{"compound": "surface reaction CH2CH2OH_ads → CH2CHOH_ads + H_ads on single-crystal Rh(111)", "method": "r2SCAN+rVV10//rev-vdW-DF2", "remark": "the same calculation in rev-vdW-DF2 missed its lab check; the slab's lower magnetic state isn't used", "forward activation barrier from the adsorbed reactant [eV]": 0.52}
{"compound": "surface reaction MoOI2_ads → MoI2_ads + O_ads on single-crystal Mo(321)", "method": "optB88-vdW//rev-vdW-DF2", "remark": "the same calculation in rev-vdW-DF2 missed its lab check; a bond is so stretched that an adsorbate may be little more than its pieces; the barrier may be far too high, as the path may not begin at the reactant's lowest pose", "forward activation barrier from the adsorbed reactant [eV]": 0.53}
{"compound": "AlCl2* → AlCl* + Cl* on the Al-terminated Al3Ta(110) surface", "method": "r2SCAN+rVV10//rev-vdW-DF2", "remark": "the same calculation in rev-vdW-DF2 missed its lab check; the top lies below the separated reactants or products", "forward activation barrier from the adsorbed reactant [eV]": 0.56}
{"compound": "the reaction Al(N(CH3)2)(Cp)* → Al(Cp)* + N(CH3)2* on Al-terminated θ-CuAl2(001)", "method": "RPBE//rev-vdW-DF2", "forward activation barrier from the adsorbed reactant [eV]": 0.69}